[GGA-PBE] AgMg3 (P63/mmc), (0001) surface, 12.2 Å film: vacuum work function = 3.91 eV
[optB88-vdW] NbTiN2 (001) surface (No. 141), 8.6 Å film: vacuum work function = 3.28 eV
[r²SCAN] Al2CuNi (110) surface (No. 123), 8.2 Å film: vacuum work function = 4.70 eV
[GGA-PBEsol] PdNiGe (P4/nmm), (001) surface, 6.2 Å film: vacuum work function = 4.49 eV
[GGA-PBEsol] bct Sn (110) surface (No. 139), 5.0 Å film: vacuum work function = 4.29 eV; vs expt.: Sn (I41/amd): work function 4.43 eV (contact potential difference)
[GGA-PBEsol] PdAuSn8, (010) film, about 12 Å thick (on the ordered crystal's own axes), with Sb for the outermost Sn: vacuum work function = 4.30 eV
[GGA-PBEsol] SnNi3 (100) surface (No. 59), 6.3 Å film: vacuum work function = 4.86 eV
[GGA-PBE] Pd2GeSi (Pmn21), (100) surface, 5.2 Å film: vacuum work function = 4.49 eV
[GGA-PBEsol] SnPbSi4Ge6 (Cm), (010) surface, 18.3 Å film: vacuum work function = 4.67 eV
[LDA] Ag2CuSn (Pmn21), (100) surface, 6.9 Å film: vacuum work function = 4.85 eV
[GGA-PBEsol] PtHfSi (010) surface (No. 62), 5.8 Å film: vacuum work function = 4.60 eV
[rev-vdW-DF2] Sn2Pb2SeS5, 2D sheet (remark: doubtful): vacuum work function = 6.65 eV
[PBE+D3(BJ)] NbS2 (No. 164), 2D sheet, 1 layer: vacuum work function = 5.30 eV
[GGA-PBE] FeNi (110) surface (No. 123), 3.4 Å film: vacuum work function = 4.29 eV
[GGA-PBE] NiTiSi2 (100) surface (No. 31), 3.8 Å film: vacuum work function = 4.49 eV
[rVV10] In2ZnS4, 2D sheet (remark: doubtful): vacuum work function = 6.54 eV
[GGA-PBE] AlFe, thin film exposing the (110) face, about 8 Å thick, with V for the outermost Al (remark: doubtful): vacuum work function = 5.01 eV
[GGA-PBE] InYN2 (11-20) surface (No. 166), 5.2 Å film: vacuum work function = 3.63 eV
[GGA-PBEsol] CuCo (11-20) surface (No. 187), 6.1 Å film: vacuum work function = 4.57 eV
[GGA-PBEsol] Mo2W (001) surface (No. 69), 6.7 Å film: vacuum work function = 4.72 eV
[PBE+D3(BJ)] SnSb2Te4, Al(Sn) center in a sheet, under +1% of biaxial strain in its plane, 1 in 4: vacuum work function = 4.50 eV
[GGA-PBEsol] NbTiCN (110) surface (No. 123), 8.8 Å film: vacuum work function = 3.44 eV
[GGA-PBE] LuH2, thin film exposing the (111) face, about 14 Å thick: vacuum work function = 2.98 eV
[GGA-PBE] EuCuO2 (R-3m), (11-20) surface, 3.7 Å film: vacuum work function = 4.26 eV